Simulation summary

| compound | system | functional | remark | result |
|---|---|---|---|---|
| gas-phase reaction Li(dmap) → Li + dmap | dmap: 1-dimethylamino-2-propoxo | a collision-limit estimate on PBE0-D3(BJ) | not checked against measurements | upper-bound log10 k(p→∞) at 200 °C, with k in s⁻¹ -25.2; upper-bound log10 k(p→∞) at 300 °C, with k in s⁻¹ -17.8; upper-bound log10 k(p→∞) at 400 °C, with k in s⁻¹ -12.6 |
| the gas-phase reaction [BiI3]2 → 2 BiI3 | - | a collision-limit estimate on PBE0-D3(BJ) | not checked against measurements | upper-bound log10 k(p→∞) at 200 °C, with k in s⁻¹ 12.8 |
| gas-phase reaction TeMe(NEt2) → TeMe + NEt2 | - | a collision-limit estimate on r2SCAN-D4//PBE0-D3(BJ) | not checked against measurements; spin-orbit coupling is treated only roughly | upper-bound log10 k(p→∞) at 200 °C, with k in s⁻¹ 3.2; upper-bound log10 k(p→∞) at 300 °C, with k in s⁻¹ 6.0; upper-bound log10 k(p→∞) at 400 °C, with k in s⁻¹ 7.9 |
| the gas-phase reaction Ge(nacnac)2 → Ge(nacnac) + nacnac | nacnac: N,N'-dimethyl-2,4-pentanediiminato | a collision-limit estimate on ωB97M(2)//PBE0-D3(BJ) | not checked against measurements; a ground state's spin is unsure | upper-bound log10 k(p→∞) at 200 °C, with k in s⁻¹ 7.0; upper-bound log10 k(p→∞) at 300 °C, with k in s⁻¹ 9.5; upper-bound log10 k(p→∞) at 400 °C, with k in s⁻¹ 11.3 |
| gas-phase reaction GeH3(OiPr) → GeH2(OiPr) + H | - | a collision-limit estimate on ωB97M(2)//PBE0-D3(BJ) | not checked against measurements | upper-bound log10 k(p→∞) at 200 °C, with k in s⁻¹ -21.5; upper-bound log10 k(p→∞) at 300 °C, with k in s⁻¹ -14.8; upper-bound log10 k(p→∞) at 400 °C, with k in s⁻¹ -10.1 |
| gas-phase reaction In(nacnac) → In + nacnac | nacnac: N,N'-dimethyl-2,4-pentanediiminato | a collision-limit estimate on ωB97M(2)//PBE0-D3(BJ) | not checked against measurements; spin-orbit coupling is treated only roughly | upper-bound log10 k(p→∞) at 200 °C, with k in s⁻¹ -19.3; upper-bound log10 k(p→∞) at 300 °C, with k in s⁻¹ -12.9; upper-bound log10 k(p→∞) at 400 °C, with k in s⁻¹ -8.4 |
| the gas-phase reaction [In(OH)]2 → 2 In(OH) | - | a collision-limit estimate on ωB97M(2)//PBE0-D3(BJ) | not checked against measurements | upper-bound log10 k(p→∞) at 200 °C, with k in s⁻¹ 1.0; upper-bound log10 k(p→∞) at 300 °C, with k in s⁻¹ 3.9; upper-bound log10 k(p→∞) at 400 °C, with k in s⁻¹ 6.0 |
| gas-phase reaction MoF5(NiPr2) → MoF5 + NiPr2 | - | a collision-limit estimate on r2SCAN-D4//PBE0-D3(BJ) | not checked against measurements | upper-bound log10 k(p→∞) at 200 °C, with k in s⁻¹ -2.5; upper-bound log10 k(p→∞) at 300 °C, with k in s⁻¹ 1.5; upper-bound log10 k(p→∞) at 400 °C, with k in s⁻¹ 4.3 |
| gas-phase reaction Zr(NMe2)3(OiPr) → Zr(NMe2)3 + OiPr | - | a collision-limit estimate on ωB97M(2)//PBE0-D3(BJ) | not checked against measurements | upper-bound log10 k(p→∞) at 200 °C, with k in s⁻¹ -35.7; upper-bound log10 k(p→∞) at 300 °C, with k in s⁻¹ -26.1; upper-bound log10 k(p→∞) at 400 °C, with k in s⁻¹ -19.3 |
| gas-phase reaction SiMe3(iBu) → SiMe3 + iBu | - | a collision-limit estimate on ωB97M-V//PBE0-D3(BJ) | not checked against measurements | upper-bound log10 k(p→∞) at 200 °C, with k in s⁻¹ -21.8; upper-bound log10 k(p→∞) at 300 °C, with k in s⁻¹ -14.5; upper-bound log10 k(p→∞) at 400 °C, with k in s⁻¹ -9.3 |
| gas-phase reaction [Cd(OiPr)2]2 → 2 Cd(OiPr)2 | - | a collision-limit estimate on ωB97M-V//PBE0-D3(BJ) | not checked against measurements | upper-bound log10 k(p→∞) at 200 °C, with k in s⁻¹ 1.4; upper-bound log10 k(p→∞) at 300 °C, with k in s⁻¹ 4.6; upper-bound log10 k(p→∞) at 400 °C, with k in s⁻¹ 6.9 |
| gas-phase reaction NbCl4(OEt) → NbCl4 + OEt | - | a collision-limit estimate on CCSD(T)//PBE0-D3(BJ) | not checked against measurements | upper-bound log10 k(p→∞) at 200 °C, with k in s⁻¹ -17.1; upper-bound log10 k(p→∞) at 300 °C, with k in s⁻¹ -10.7; upper-bound log10 k(p→∞) at 400 °C, with k in s⁻¹ -6.2 |